Computed values

We ran r2SCAN+U, scaled to measurement on Ca2Zn2ThSi3O12 (I4_1/acd) and found that its energy of Mn²⁺'s emission from r2SCAN+U is 1.66 eV.
We ran r2SCAN+U, scaled to measurement on ordered Mg0.75Zn0.25O (P6_3/mmc) and found that its energy of Mn²⁺'s emission from r2SCAN+U is 1.69 eV.